When gaseous BI (name: boron monoiodide) is calculated with binary-encounter-Bethe (BEB) theory on Hartree-Fock orbitals with an ωB97M-V threshold (remark: this method missed its lab check), the peak value of the total electron ionisation cross-section Q_ion is 7.33 Å².